DFT results

Within HSEsol, a sheet of MoTe2 (two layers, turned 180°, Te over Mo) is found to have an electron affinity χ of 3.84 eV.
Within HSE06@PBE, a sheet of CaCl2 is found to have an electron affinity χ of 1.67 eV.